{"compound": "Mg2Ge3O8", "space_group": "P63mc", "method": "Boltzmann equation in the hybrid HSE06", "off-diagonal share of the lattice thermal conductivity at 300 K in an HSE06 BTE calculation [%]": 4.12, "maximum-to-minimum directional phonon thermal conductivity ratio at 300 K from HSE06": 1.63, "phonon thermal conductivity κph at 300 K in the direction of poorest heat conduction, calculated with HSE06 [W/(m K)]": 9.63, "mean fractional phonon linewidth ⟨Γ/ω⟩ at T = 300 K from HSE06 [%]": 1.4, "average lattice thermal conductivity at 300 K from the Boltzmann transport equation (HSE06) [W/(m K)]": 13.68}
{"compound": "orthorhombic MgSiN2", "space_group": "Pna21", "method": "Boltzmann equation in the hybrid HSE06", "off-diagonal share of the lattice thermal conductivity at 300 K in an HSE06 BTE calculation [%]": 0.54, "max/min LTC anisotropy at 300 K (DFT-HSE06 + BTE)": 1.14, "κL along the lowest-κ direction at 300 K (HSE06, BTE) [W/(m K)]": 53.64, "mean relative phonon linewidth at 300 K (BTE, HSE06) [%]": 0.42, "average lattice thermal conductivity at 300 K (HSE06) [W/(m K)]": 58.5, "lab value": "thermal conductivity = 23 W/(m K) (ceramic, 300 K)"}
{"compound": "monoclinic Ca₂LaRuO₆", "space_group": "No. 7", "method": "Boltzmann equation in the hybrid HSE06", "off-diagonal share of the lattice thermal conductivity at 300 K in an HSE06 BTE calculation [%]": 21.65, "mean fractional phonon linewidth ⟨Γ/ω⟩ at T = 300 K from HSE06 [%]": 3.3}
{"compound": "orthorhombic CaGaO(BO₃)", "space_group": "No. 37", "method": "Boltzmann equation in the hybrid HSE06", "off-diagonal share of the lattice thermal conductivity at 300 K in an HSE06 BTE calculation [%]": 12.98, "max/min LTC anisotropy at 300 K (DFT-HSE06 + BTE)": 1.32, "phonon thermal conductivity κph at 300 K in the direction of poorest heat conduction, calculated with HSE06 [W/(m K)]": 3.09, "mean relative phonon linewidth at 300 K (BTE, HSE06) [%]": 2.44, "average lattice thermal conductivity at 300 K from the Boltzmann transport equation (HSE06) [W/(m K)]": 3.52}
{"compound": "delafossite cuprous ferrite", "method": "Boltzmann equation in the hybrid HSE06", "off-diagonal share of the lattice thermal conductivity at 300 K in an HSE06 BTE calculation [%]": 0.74, "mean relative phonon linewidth at 300 K (BTE, HSE06) [%]": 1.88}
{"compound": "tetragonal Nd₂SnTe", "space_group": "No. 141", "method": "Boltzmann equation in the hybrid HSE06", "off-diagonal share of the lattice thermal conductivity at 300 K in an HSE06 BTE calculation [%]": 2.18, "mean relative phonon linewidth at 300 K (BTE, HSE06) [%]": 0.43}
{"compound": "cubic MgSc₂O₄", "space_group": "No. 227", "method": "Boltzmann equation in the hybrid HSE06", "off-diagonal share of the lattice thermal conductivity at 300 K in an HSE06 BTE calculation [%]": 2.93, "max/min LTC anisotropy at 300 K (DFT-HSE06 + BTE)": 1.00, "phonon thermal conductivity κph at 300 K in the direction of poorest heat conduction, calculated with HSE06 [W/(m K)]": 23.16, "mean relative phonon linewidth at 300 K (BTE, HSE06) [%]": 1.10, "average lattice thermal conductivity at 300 K from the Boltzmann transport equation (HSE06) [W/(m K)]": 23.16}
{"compound": "orthorhombic barium tetratitanate", "space_group": "No. 59", "method": "Boltzmann equation in the hybrid HSE06", "off-diagonal share of the lattice thermal conductivity at 300 K in an HSE06 BTE calculation [%]": 31.85, "max/min LTC anisotropy at 300 K (DFT-HSE06 + BTE)": 2.18, "phonon thermal conductivity κph at 300 K in the direction of poorest heat conduction, calculated with HSE06 [W/(m K)]": 1.54, "mean relative phonon linewidth at 300 K (BTE, HSE06) [%]": 4.42, "average lattice thermal conductivity at 300 K from the Boltzmann transport equation (HSE06) [W/(m K)]": 2.27, "lab value": "thermal conductivity = 0.02 W/(cm K) (ceramic, 298 K)"}
{"compound": "tetragonal SrCuF₄", "space_group": "No. 140", "method": "Boltzmann equation in the hybrid HSE06", "off-diagonal share of the lattice thermal conductivity at 300 K in an HSE06 BTE calculation [%]": 9.58, "mean fractional phonon linewidth ⟨Γ/ω⟩ at T = 300 K from HSE06 [%]": 3.7}
{"compound": "ilmenite-type magnesium metagermanate", "method": "Boltzmann equation in the hybrid HSE06", "off-diagonal share of the lattice thermal conductivity at 300 K in an HSE06 BTE calculation [%]": 2.35, "max/min LTC anisotropy at 300 K (DFT-HSE06 + BTE)": 1.29, "κL along the lowest-κ direction at 300 K (HSE06, BTE) [W/(m K)]": 13.68, "mean relative phonon linewidth at 300 K (BTE, HSE06) [%]": 1.21, "average lattice thermal conductivity at 300 K (HSE06) [W/(m K)]": 16.3}
{"compound": "hexagonal Sr₃GaN₃", "space_group": "No. 176", "method": "Boltzmann equation in the hybrid HSE06", "off-diagonal share of the lattice thermal conductivity at 300 K in an HSE06 BTE calculation [%]": 4.60, "max/min LTC anisotropy at 300 K (DFT-HSE06 + BTE)": 1.54, "κL along the lowest-κ direction at 300 K (HSE06, BTE) [W/(m K)]": 4.13, "mean relative phonon linewidth at 300 K (BTE, HSE06) [%]": 2.37, "average lattice thermal conductivity at 300 K (HSE06) [W/(m K)]": 4.9}
{"compound": "triclinic copper metavanadate", "space_group": "No. 2", "method": "Boltzmann equation in the hybrid HSE06", "off-diagonal share of the lattice thermal conductivity at 300 K in an HSE06 BTE calculation [%]": 9.13, "mean relative phonon linewidth at 300 K (BTE, HSE06) [%]": 3.00}
{"compound": "orthorhombic RbCu₂VS₄", "space_group": "No. 40", "method": "Boltzmann equation in the hybrid HSE06", "off-diagonal share of the lattice thermal conductivity at 300 K in an HSE06 BTE calculation [%]": 25.99, "max/min LTC anisotropy at 300 K (DFT-HSE06 + BTE)": 3.61, "κL along the lowest-κ direction at 300 K (HSE06, BTE) [W/(m K)]": 0.21, "mean relative phonon linewidth at 300 K (BTE, HSE06) [%]": 6.28, "average lattice thermal conductivity at 300 K (HSE06) [W/(m K)]": 0.458}
{"compound": "Cd2B2O5", "space_group": "P-1", "method": "Boltzmann equation in the hybrid HSE06", "off-diagonal share of the lattice thermal conductivity at 300 K in an HSE06 BTE calculation [%]": 16.87, "max/min LTC anisotropy at 300 K (DFT-HSE06 + BTE)": 1.52, "phonon thermal conductivity κph at 300 K in the direction of poorest heat conduction, calculated with HSE06 [W/(m K)]": 1.93, "mean relative phonon linewidth at 300 K (BTE, HSE06) [%]": 4.59, "average lattice thermal conductivity at 300 K from the Boltzmann transport equation (HSE06) [W/(m K)]": 2.37}
{"compound": "hexagonal Ca₃GaN₃", "space_group": "No. 176", "method": "Boltzmann equation in the hybrid HSE06", "off-diagonal share of the lattice thermal conductivity at 300 K in an HSE06 BTE calculation [%]": 3.77, "max/min LTC anisotropy at 300 K (DFT-HSE06 + BTE)": 1.25, "κL along the lowest-κ direction at 300 K (HSE06, BTE) [W/(m K)]": 6.76, "mean relative phonon linewidth at 300 K (BTE, HSE06) [%]": 1.56, "average lattice thermal conductivity at 300 K (HSE06) [W/(m K)]": 7.31}